Calculated properties

transition-state theory on HSE06-D3(BJ)//r2SCAN+rVV10 run on α-cristobalite SiO2(101) surface with 4.9 single silanol groups/nm², reaction O-H* + BF3 → O-BF2* + HF (first ligand exchange), computational cell spanning 1.63 nm^2 (remark: r2SCAN+rVV10 missed its lab check on barriers) finished: log10 of the rate of crossing the barrier in s⁻¹ (from the gas at 1 Torr, per free site, 100 °C) = -0.7, log10 of the rate of crossing the barrier in s⁻¹ (from the gas at 1 Torr, per free site, 200 °C) = -0.5, log10 of the rate of crossing the barrier in s⁻¹ (from the gas at 1 Torr, per free site, 300 °C) = -0.3, log10 of the rate of crossing the barrier in s⁻¹ (from the gas at 1 Torr, per free site, 400 °C) = -0.2, log10 of the rate constant of crossing the barrier in s⁻¹ (from the adsorbed state, 100 °C) = 3.2, log10 of the rate constant of crossing the barrier in s⁻¹ (from the adsorbed state, 200 °C) = 5.0